{"compound": "orthorhombic AgCuIn4 intermetallic", "space_group": "Cccm", "system": "V_In⁰ (site 2 of 2), 36-atom cell, μi = μi(pure element)", "method": "PBEsol", "formation energy [eV]": 0.79}
{"compound": "rhombohedral CsNa2Bi intermetallic", "space_group": "R-3m", "system": "H_i⁰, 32-atom cell, μi = μi(pure element)", "method": "r2SCAN+rVV10", "remark": "doubtful: it includes the strain energy of another functional's geometry", "formation energy [eV]": 0.81}